Simulation summary

HfN₂Sc [R3̄m, no. 166] by HSE -> computed electronic band gap 0.0 eV
AgAuSn [F-43m], neutral Sn interstitial, 24-atom cell by GGA-PBEsol -> DOS near E_F (about ±0.4 eV) 0.337 states/eV per atom
As₂K₂Pt (100) [Cmcm, no. 63], 6.3-Å-thick slab by HSE -> computed minimum direct band gap 0.833 eV
CuK₅Sb₂ (101̄0) [R3̄m, no. 166], 5.1-Å-thick slab by BLYP (remark: doubtful: the gap is so narrow that the bands may be crossed or inverted) -> computed minimum direct band gap 0.030 eV